Ti₅Si₃ in P6₃/mcm, hexagonal, bound Br–vacancy pair, with the vacancy on the Si site, by PBEsol on rescaled r2SCAN geometries (remark: not checked against measurements) -> log10 of the vacancies per host atom needed to trap half of the Br (100 °C) -27.4, log10 of the vacancies per host atom needed to trap half of the Br (400 °C) -15.8, log10 of the vacancies per host atom needed to trap half of the Br (800 °C) -10.4